First-principles data

Formula  Case  Theory  Remark  Result
a-In-Ga-O (cation ratio In:Ga = 1:5)  Ga atom (bonded to 4 O; 3.38 Å from the defect) at an O vacancy with two H 4.0 and 5.8 Å away (charge +2; as one H on metal and a hydroxyl; the missing O was bonded to 3 Ga; the metals nearest to the vacant site are Ga at 2.1 Å, Ga at 2.2 Å, Ga at 2.6 Å, Ga at 2.8 Å and Ga at 3.0 Å)  LAK on r2SCAN geometries  such values missed their lab check; a learned potential made the glass; includes a lasting rearrangement of the glass  ⁷¹Ga quadrupolar coupling constant C_Q 12.1 MHz
a-Ga-Zn-O (cation ratio Ga:Zn = 1:2)  Ga atom (bonded to 4 O at 1.78 to 1.89 Å), defect-free, quenched sample 5  HSE06 on r2SCAN geometries  such values missed their lab check; a learned potential made the glass  ⁷¹Ga quadrupolar coupling constant C_Q 26.7 MHz
amorphous 3:2:1 indium-gallium-zinc oxide  Ga atom (bonded to 6 O; to 5 O without the defect; 3.58 Å from the defect) at an O vacancy with one H 6.8 Å away (charge +1; as H on metal; the missing O was bonded to 2 In, 1 Ga and 1 Zn; the metals nearest to the vacant site are Zn at 1.9 Å, In at 1.9 Å, Ga at 2.3 Å, In at 2.5 Å and In at 3.4 Å)  LAK on r2SCAN geometries  such values missed their lab check; a learned potential made the glass; includes a lasting rearrangement of the glass  ⁷¹Ga quadrupolar coupling constant C_Q -10.9 MHz
InGaZnO4 with an amorphous structure  Ga atom (bonded to 4 O; 3.67 Å from the defect) at an O vacancy with one H 2.2 Å away (charge -1; as H on metal; the missing O was bonded to 1 In, 1 Ga and 1 Zn; the metals nearest to the vacant site are In at 1.6 Å, Ga at 1.7 Å, Zn at 2.5 Å, Zn at 2.7 Å and Ga at 3.7 Å)  DFT (r2SCAN)  such values missed their lab check; a learned potential made the glass; metals trap two of the electrons, and in HSE06 such forms are almost never as stable as charge +1  ⁷¹Ga quadrupolar coupling constant C_Q -13.2 MHz; η_Q 0.68
a-Ga-Zn-O (cation ratio Ga:Zn = 1:1)  Ga atom (bonded to 4 O; 3.62 Å from the defect) at an O vacancy (charge +2; the missing O was bonded to 1 Ga and 2 Zn; nearest metals Zn at 2.5 Å, Zn at 2.5 Å, Ga at 2.8 Å, Ga at 3.1 Å and Ga at 3.4 Å)  LAK on r2SCAN geometries  such values missed their lab check; a learned potential made the glass; includes a lasting rearrangement of the glass  ⁷¹Ga quadrupolar coupling constant C_Q -14.9 MHz
Ga2O3 with an amorphous structure  Ga atom (bonded to 6 O; 3.44 Å from the defect) at an O vacancy holding two H (charge 0; as two H on metals; the missing O was bonded to 3 Ga; nearest metals Ga at 1.8 Å, Ga at 1.9 Å, Ga at 2.0 Å, Ga at 2.8 Å and Ga at 3.2 Å)  LAK on r2SCAN geometries  such values missed their lab check; a learned potential made the glass  ⁷¹Ga quadrupolar coupling constant C_Q 15.7 MHz
amorphous In-Ga-Zn oxide (In:Ga:Zn = 1:4:1)  Ga atom (bonded to 4 O; 3.86 Å from the defect) at an O vacancy (charge +2; the missing O was bonded to 2 In and 1 Ga; nearest metals In at 2.3 Å, Ga at 2.7 Å, In at 2.8 Å, Ga at 3.1 Å and Ga at 3.3 Å)  HSE06 on r2SCAN geometries  such values missed their lab check; a learned potential made the glass  ⁷¹Ga quadrupolar coupling constant C_Q -14.8 MHz
amorphous In-Ga-Zn oxide (In:Ga:Zn = 2:3:1)  Ga atom (neighbours O at 1.93, 2.01, 2.05, 2.09 and 2.28 Å; H at 1.54 Å; nearest metal Ga at 3.02 Å; 1.54 Å from the defect) at interstitial H (charge -1; as H on metal; nearest metals Ga at 1.5 Å, Ga at 2.5 Å, Ga at 2.7 Å, In at 2.9 Å and In at 3.2 Å)  HSE06 on r2SCAN geometries  such values missed their lab check; a learned potential made the glass; usually not the lowest form at this charge  ⁷¹Ga quadrupolar coupling constant C_Q -35.2 MHz; η_Q 0.72
a-Ga-Zn-O (cation ratio Ga:Zn = 5:1)  Ga atom (bonded to 4 O at 1.83 to 1.87 Å) (the 3rd highest in coupling of 3 such), defect-free, quenched sample 4  HSE06 on r2SCAN geometries  such values missed their lab check; a learned potential made the glass  ⁷¹Ga quadrupolar coupling constant C_Q -17.7 MHz
a-In-Ga-O (cation ratio In:Ga = 1:1)  Ga atom (bonded to 4 O; 3.28 Å from the defect) at interstitial H (charge -1; as H on metal; nearest metals Ga at 1.7 Å, In at 1.8 Å, Ga at 2.7 Å, In at 3.1 Å and Ga at 3.3 Å)  LAK on r2SCAN geometries  such values missed their lab check; a learned potential made the glass; usually not the lowest form at this charge; includes a lasting rearrangement of the glass  ⁷¹Ga quadrupolar coupling constant C_Q -13.6 MHz
a-Ga-Zn-O (cation ratio Ga:Zn = 2:1)  Ga atom (bonded to 5 O; 3.52 Å from the defect) at an O vacancy holding one H (charge +1; as H on metal; the missing O was bonded to 2 Ga and 1 Zn; nearest metals Ga at 1.7 Å, Zn at 1.8 Å, Ga at 3.0 Å, Zn at 3.3 Å and Ga at 3.5 Å)  HSE06 on r2SCAN geometries  such values missed their lab check; a learned potential made the glass  ⁷¹Ga quadrupolar coupling constant C_Q 16.1 MHz
amorphous 1:1:2 indium-gallium-zinc oxide  Ga atom (neighbours O at 1.83, 1.86 and 1.88 Å; H at 1.61 Å; nearest metal Ga at 3.05 Å; 1.61 Å from the defect) at an O vacancy holding two H (charge 0; as two H on metals; the missing O was bonded to 1 Ga and 2 Zn; nearest metals Ga at 1.9 Å, Zn at 1.9 Å, Zn at 2.1 Å, Zn at 3.1 Å and Ga at 3.3 Å)  LAK on r2SCAN geometries  such values missed their lab check; a learned potential made the glass  ⁷¹Ga quadrupolar coupling constant C_Q -18.9 MHz; η_Q 0.53
amorphous In-Ga oxide (In:Ga = 3:1)  Ga atom (bonded to 4 O; to 6 O without the defect; 2.54 Å from the defect) at an O vacancy (charge 0; the missing O was bonded to 3 In and 1 Ga; nearest metals In at 1.5 Å, In at 2.4 Å, Ga at 2.5 Å, In at 2.6 Å and In at 2.8 Å)  DFT (r2SCAN)  such values missed their lab check; a learned potential made the glass; it may ionize in a larger cell; includes a lasting rearrangement of the glass  ⁷¹Ga quadrupolar coupling constant C_Q 27.1 MHz; η_Q 0.26
amorphous In-Ga oxide (In:Ga = 1:2)  Ga atom (bonded to 5 O; 2.62 Å from the defect) at an O vacancy with one H 3.6 Å away (charge -1; as H on metal; the missing O was bonded to 1 In and 2 Ga; the metals nearest to the vacant site are In at 1.5 Å, Ga at 1.7 Å, In at 2.5 Å, Ga at 3.0 Å and Ga at 3.3 Å)  LAK on r2SCAN geometries  such values missed their lab check; a learned potential made the glass; metals trap two of the electrons, and in HSE06 such forms are almost never as stable as charge +1; the sign means little, as η is near 1  ⁷¹Ga quadrupolar coupling constant C_Q 22.5 MHz
amorphous In-Ga-Zn oxide (In:Ga:Zn = 1:2:1)  Ga atom (bonded to 4 O; 3.84 Å from the defect) at interstitial H (charge +1; as a hydroxyl; nearest metals Zn at 2.4 Å, Ga at 2.5 Å, In at 2.7 Å, Zn at 2.8 Å and Zn at 2.9 Å)  DFT (r2SCAN)  such values missed their lab check; a learned potential made the glass  ⁷¹Ga quadrupolar coupling constant C_Q 19.0 MHz; η_Q 0.46
a-Ga-Zn-O (cation ratio Ga:Zn = 1:5)  Ga atom (bonded to 4 O; 3.35 Å from the defect) at interstitial H (charge -1; as H on metal; nearest metals Zn at 1.6 Å, Zn at 1.7 Å, Ga at 3.3 Å, Zn at 3.4 Å and Zn at 3.5 Å)  DFT (r2SCAN)  such values missed their lab check; a learned potential made the glass; usually not the lowest form at this charge; includes a lasting rearrangement of the glass  ⁷¹Ga quadrupolar coupling constant C_Q 6.8 MHz; η_Q 0.18